Computed values

Within GW (G₀W₀@PBE), ZnSe (-1.5% biaxial strain in the (110) plane) is found to have a computed direct band gap of 2.377 eV. Experimentally, unstrained ZnSe (F-43m) has a band gap of 2.6 eV (300 K).

Within mBJ, Pb2ZrSnO6 in Cm, no. 8 is found to have a computed direct band gap of 3.249 eV.

hexagonal Na3Sb in P63/mmc was studied in PBE0, where its computed direct band gap equals 1.725 eV. In experiments on it, the band gap is 1.1 eV (hexagonal, n-type photocathode).

Within HSE06@PBE, Ba2GaTaO6 in Fm-3m, no. 225 is found to have a computed direct band gap of 5.802 eV.

Within HSE06@PBE, ordered In0.75Al0.25As in Cm, no. 8 is found to have a computed direct band gap of 0.839 eV.

Within GW (G₀W₀@PBE), ordered Si0.5Sn0.5 in P3m1, no. 156 is found to have a computed direct band gap of 0.908 eV.

MgSnS2 in P4/nmm, no. 129 (at 4 GPa) was studied in HSE06@PBE, where its computed direct band gap equals 1.864 eV.

Within PBE+D4, MgI2 in R-3m, no. 166 is found to have a computed direct band gap of 3.663 eV.